DFT (PBEsol) predicts that the (110) surface of ScNi2Sb (space group Fm-3m) (8.7 Å film) has an average nearest-neighbor distance ⟨d$_{NN}$⟩ of 2.552 Å, a film thickness (nucleus to nucleus) of 6.918 Å and a shortest interatomic distance d$_{min}$ of 2.507 Å.
hybrid DFT (HSE06) gives the Pb$_{3}$S$_{3}$SeSn(11$\bar{2}$0) surface (space group #160) (8.4 Å film) an average nearest-neighbor distance ⟨d$_{NN}$⟩ of 2.705 Å, a film thickness (nucleus to nucleus) of 6.690 Å and a shortest interatomic distance d$_{min}$ of 2.580 Å.
DFT (r2SCAN) gives the intermetallic MgPd$_{2}$(001) surface (space group #62) (12.2 Å film) an average nearest-neighbor distance ⟨d$_{NN}$⟩ of 2.646 Å, a film thickness (nucleus to nucleus) of 10.67 Å and a shortest interatomic distance d$_{min}$ of 2.551 Å.
DFT (r2SCAN) predicts that the (11-20) surface of HgBiAs (space group P3m1) (4.1 Å film) has an average nearest-neighbor distance ⟨d$_{NN}$⟩ of 2.675 Å, a film thickness (nucleus to nucleus) of 2.280 Å and a shortest interatomic distance d$_{min}$ of 2.635 Å.
DFT (PBEsol) gives the (0001) surface of EuOF (space group R-3m) (12.8 Å film) an average nearest-neighbor distance ⟨d$_{NN}$⟩ of 2.346 Å, a film thickness (nucleus to nucleus) of 11.05 Å and a shortest interatomic distance d$_{min}$ of 2.293 Å.
DFT (r2SCAN) predicts that the intermetallic Fe$_{2}$CoNi$_{3}$(010) surface (space group #65) (10.4 Å film) has an average nearest-neighbor distance ⟨d$_{NN}$⟩ of 2.440 Å, a film thickness (nucleus to nucleus) of 8.700 Å and a shortest interatomic distance d$_{min}$ of 2.421 Å.
DFT (r2SCAN) predicts that the intermetallic Ti$_{5}$AlPb$_{2}$(101) surface (space group #140) (4.6 Å film) has an average nearest-neighbor distance ⟨d$_{NN}$⟩ of 2.728 Å, a film thickness (nucleus to nucleus) of 3.565 Å and a shortest interatomic distance d$_{min}$ of 2.596 Å.
DFT (r2SCAN) predicts that the (010) surface of Sc5GaN6 (space group C2/m) (9.4 Å film) has an average nearest-neighbor distance ⟨d$_{NN}$⟩ of 2.078 Å, a film thickness (nucleus to nucleus) of 7.750 Å and a shortest interatomic distance d$_{min}$ of 1.968 Å.
DFT (r2SCAN) predicts that the intermetallic TiIn$_{3}$(100) surface (space group #139) (4.2 Å film) has an average nearest-neighbor distance ⟨d$_{NN}$⟩ of 2.912 Å, a film thickness (nucleus to nucleus) of 2.674 Å and a shortest interatomic distance d$_{min}$ of 2.833 Å.
DFT (r2SCAN) gives the (10$\bar{1}$0) facet of zirconium copper telluride (Zr$_{6}$CuTe$_{2}$) (space group #189) (6.6 Å film) an average nearest-neighbor distance ⟨d$_{NN}$⟩ of 2.796 Å, a film thickness (nucleus to nucleus) of 4.610 Å and a shortest interatomic distance d$_{min}$ of 2.608 Å.
DFT (PBEsol) gives the (010) facet of lead sulfide (PbS) (space group #11) (6.0 Å film) an average nearest-neighbor distance ⟨d$_{NN}$⟩ of 2.642 Å, a film thickness (nucleus to nucleus) of 4.531 Å and a shortest interatomic distance d$_{min}$ of 2.543 Å.
DFT (r2SCAN) predicts that the BaFeIO$_{6}$(11$\bar{2}$0) surface (space group #149) (7.9 Å film) (remark: not the ground state) has an average nearest-neighbor distance ⟨d$_{NN}$⟩ of 1.905 Å, a film thickness (nucleus to nucleus) of 6.956 Å and a shortest interatomic distance d$_{min}$ of 1.674 Å.
DFT (r2SCAN) gives the (10-10) surface of Ca2RhZn3 (space group P63/mmc) (9.2 Å film) an average nearest-neighbor distance ⟨d$_{NN}$⟩ of 2.741 Å, a film thickness (nucleus to nucleus) of 7.950 Å and a shortest interatomic distance d$_{min}$ of 2.515 Å.
hybrid DFT (HSE06) gives the (100) facet of calcium aluminum telluride (CaAl$_{2}$Te$_{4}$) (space group #97) (4.0 Å film) an average nearest-neighbor distance ⟨d$_{NN}$⟩ of 2.726 Å, a film thickness (nucleus to nucleus) of 2.657 Å and a shortest interatomic distance d$_{min}$ of 2.627 Å.
DFT (r2SCAN) gives the intermetallic AgAl(100) surface (space group #129) (8.6 Å film) an average nearest-neighbor distance ⟨d$_{NN}$⟩ of 2.754 Å, a film thickness (nucleus to nucleus) of 7.008 Å and a shortest interatomic distance d$_{min}$ of 2.711 Å.
DFT (r2SCAN) predicts that the (100) facet of strontium nickel germanide (SrNiGe$_{3}$) (space group #107) (6.5 Å film) has an average nearest-neighbor distance ⟨d$_{NN}$⟩ of 2.546 Å, a film thickness (nucleus to nucleus) of 4.525 Å and a shortest interatomic distance d$_{min}$ of 2.298 Å.
DFT (r2SCAN) predicts that the (010) facet of tungsten chromium oxide (WCrO$_{4}$) (space group #65) (6.7 Å film) (remark: not the ground state) has an average nearest-neighbor distance ⟨d$_{NN}$⟩ of 1.940 Å, a film thickness (nucleus to nucleus) of 6.177 Å and a shortest interatomic distance d$_{min}$ of 1.919 Å.
DFT (r2SCAN) gives the intermetallic Mg$_{8}$Rh$_{2}$Au(001) surface (space group #12) (6.2 Å film) an average nearest-neighbor distance ⟨d$_{NN}$⟩ of 2.650 Å, a film thickness (nucleus to nucleus) of 5.082 Å and a shortest interatomic distance d$_{min}$ of 2.548 Å.
DFT (r2SCAN) predicts that the intermetallic CoNi$_{2}$Al$_{4}$(0001) surface (space group #166) (6.5 Å film) has an average nearest-neighbor distance ⟨d$_{NN}$⟩ of 2.416 Å, a film thickness (nucleus to nucleus) of 4.856 Å and a shortest interatomic distance d$_{min}$ of 2.406 Å.
DFT (r2SCAN) gives the (010) surface of Ba2Ag2Sn (space group C2/c) (9.4 Å film) an average nearest-neighbor distance ⟨d$_{NN}$⟩ of 3.020 Å, a film thickness (nucleus to nucleus) of 8.302 Å and a shortest interatomic distance d$_{min}$ of 2.748 Å.
DFT (r2SCAN) predicts that the (010) facet of sodium cadmium germanide (Na$_{6}$CdGe$_{2}$) (space group #12) (5.2 Å film) has an average nearest-neighbor distance ⟨d$_{NN}$⟩ of 2.809 Å, a film thickness (nucleus to nucleus) of 3.058 Å and a shortest interatomic distance d$_{min}$ of 2.564 Å.
DFT (r2SCAN) predicts that the (010) surface of Ti3MoPt (space group Cmcm) (7.9 Å film) has an average nearest-neighbor distance ⟨d$_{NN}$⟩ of 2.637 Å, a film thickness (nucleus to nucleus) of 6.020 Å and a shortest interatomic distance d$_{min}$ of 2.610 Å.
DFT (r2SCAN) predicts that the intermetallic BaRhAg$_{2}$In$_{4}$(11$\bar{2}$0) surface (space group #166) (9.2 Å film) has an average nearest-neighbor distance ⟨d$_{NN}$⟩ of 2.864 Å, a film thickness (nucleus to nucleus) of 7.604 Å and a shortest interatomic distance d$_{min}$ of 2.681 Å.
DFT (r2SCAN) gives the (100) facet of barium silver antimonide (BaAg$_{3}$Sb$_{2}$) (space group #12) (7.9 Å film) an average nearest-neighbor distance ⟨d$_{NN}$⟩ of 2.871 Å, a film thickness (nucleus to nucleus) of 6.263 Å and a shortest interatomic distance d$_{min}$ of 2.721 Å.
DFT (r2SCAN) predicts that the (010) surface of MgRh2Zn3 (space group P21/m) (8.1 Å film) has an average nearest-neighbor distance ⟨d$_{NN}$⟩ of 2.544 Å, a film thickness (nucleus to nucleus) of 6.427 Å and a shortest interatomic distance d$_{min}$ of 2.482 Å.
DFT (r2SCAN) gives the (010) surface of V9Cu (space group Cmmm) (7.9 Å film) an average nearest-neighbor distance ⟨d$_{NN}$⟩ of 2.408 Å, a film thickness (nucleus to nucleus) of 5.833 Å and a shortest interatomic distance d$_{min}$ of 2.392 Å.
DFT (r2SCAN) predicts that the (11-20) surface of VTi3C3N (space group R3m) (7.5 Å film) has an average nearest-neighbor distance ⟨d$_{NN}$⟩ of 2.028 Å, a film thickness (nucleus to nucleus) of 6.102 Å and a shortest interatomic distance d$_{min}$ of 1.905 Å.
DFT (r2SCAN) gives the intermetallic HfAuIn(11$\bar{2}$0) surface (space group #187) (11.7 Å film) an average nearest-neighbor distance ⟨d$_{NN}$⟩ of 2.822 Å, a film thickness (nucleus to nucleus) of 10.15 Å and a shortest interatomic distance d$_{min}$ of 2.626 Å.
DFT (r2SCAN) predicts that the intermetallic WNi$_{3}$Zn$_{2}$(110) surface (space group #123) (3.8 Å film) has an average nearest-neighbor distance ⟨d$_{NN}$⟩ of 2.448 Å, a film thickness (nucleus to nucleus) of 2.283 Å and a shortest interatomic distance d$_{min}$ of 2.417 Å.
DFT (r2SCAN) gives the intermetallic FeNi$_{2}$(001) surface (space group #63) (7.0 Å film) an average nearest-neighbor distance ⟨d$_{NN}$⟩ of 2.428 Å, a film thickness (nucleus to nucleus) of 5.323 Å and a shortest interatomic distance d$_{min}$ of 2.402 Å.
DFT (r2SCAN) gives the (100) facet of molybdenum ruthenium germanide (MoRuGe$_{4}$) (space group #11) (12.6 Å film) an average nearest-neighbor distance ⟨d$_{NN}$⟩ of 2.554 Å, a film thickness (nucleus to nucleus) of 11.62 Å and a shortest interatomic distance d$_{min}$ of 2.504 Å.
r2SCAN+rVV10 gives an ultrathin sheet of CoITe (space group #59) (1 layer) an average nearest-neighbor distance ⟨d$_{NN}$⟩ of 2.549 Å, a thickness excluding van der Waals radii of 5.873 Å, an a-axis lattice constant of 3.758 Å and a cell parameter along the b axis of 5.026 Å.